Simulation summary

Crystal; System; Theory; Remark; Direct nonradiative multiphonon electron capture cross section at T = 300 K, initial charge state +3 [cm²]
4H-SiC; carbon-on-silicon antisite defect adjacent to a fluorine substitutional on carbon, Si on h and C on k, m = 0 μB at charge +3, m = 1 μB at charge +2, q = +3 in a metastable configuration; r2SCAN + one-dimensional multiphonon theory with HSE06 coupling; "from an extrapolated curve; other routes probably dominate; such values missed their lab check badly, and real capture can be far faster"; 8.6e-24